DFT results

r2SCAN+rVV10 predicts that the band of the Ge-H stretch of GeH bonded to three Si (one mode per cell) at the reacting site before the step Cl* + H* → HCl(g) (at neighbouring atoms of two dimers in one row (Si-Cl and Ge-H)) on otherwise clean Si(001)-2×1 (2.4 nm² cell) has an average interatomic distance in the bonds that stretch of 1.534 angstrom and a longitudinal interatomic force constant (Cartesian IFC) of the bond of 15.5 eV/Å².
rev-vdW-DF2 predicts that the band of the antisymmetric N-H stretch of hydrogen-bonded NH2 bonded to Si (one mode per cell) at the reacting site after the step N-H* + Hf(NEtMe)4 → N-Hf(NEtMe)3* + HNEtMe on α-cristobalite SiO$_{2}$(101) at a coverage of 4.9 NH$_{2}$ nm⁻² (1.6 nm² supercell) (remark: one of several forms of this termination; the product may have lower forms) has an average interatomic distance in the bonds that stretch of 1.024 angstrom.